Simulation summary

compound & method & elastic constant C33 [GPa] & elastic constant C44 [GPa] & elastic constant C66 [GPa] & experimental value \\
\hline
alpha-Gd & r2SCAN+rVV10 & 80.0 & 23.4 & 25.4 & C33 71.2 GPa (hexagonal, single crystal, 298 K), C44 20.8 GPa (hexagonal, single crystal, 298 K) \\
orthorhombic GdAlO3 & B3LYP & 377 & 142 & 157 & - \\